Computed values

BEEF-vdW gives CdCu2S2SiTe2 in C2 a formation energy of -0.33 eV/atom.

DFT-r2SCAN predicts that PdPtRuV in Pmmm has a formation energy of -0.27 eV/atom.

rSCAN gives MoNbTaW in Pmmm a formation energy of -0.10 eV/atom.

DFT-PBEsol gives Al2Cu2NiPt in P4mm a formation energy of -0.31 eV/atom.

DFT (LDA) predicts that AlAsCdO in Pca2_1 has a formation energy of -1.01 eV/atom.

PET-MAD-S 1.6 (machine-learned potential) gives AuLa2Rh in R3m a formation energy of -0.79 eV/atom.

optB88-vdW predicts that CaSc2Se4 in I422 has a formation energy of -1.70 eV/atom.

rVV10 gives Be2Si2PSb3 in C2 (remark: doubtful: it includes the strain energy of another functional's geometry) a formation energy of 0.02 eV/atom.

DFT-HSE06 predicts that AgCu2 in I4/mcm (remark: doubtful: it includes the strain energy of another functional's geometry) has a formation energy of 0.36 eV/atom.

DFT-HSE06 gives Zr2MoPt in Fm-3m a formation energy of -0.64 eV/atom.

DFT (LDA) gives CaMgScAg3 in I4/mmm (remark: doubtful: it includes the strain energy of another functional's geometry) a formation energy of -0.26 eV/atom.

MS-B86bl predicts that Ag4Cu4Ge in I4/mmm has a formation energy of 0.10 eV/atom.

PET-MAD-S 1.6 (machine-learned potential) predicts that CuGaMg4 in I422 has a formation energy of -0.12 eV/atom.

PET-OMat-S (machine-learned potential) predicts that W3VN4 in P3m1 has a formation energy of -0.34 eV/atom.

DFT-HSE06 predicts that ScCuAl2 in P4/mmm has a formation energy of -0.38 eV/atom.

DFT-PBEsol gives Cd4Te3Se in Amm2 a formation energy of -0.38 eV/atom.